Task: estimate the DFT (PBEsol) result for molybdenum tungsten oxide (MoWO5) [Fmm2].
Answer: V/N 17.6 Å^3/atom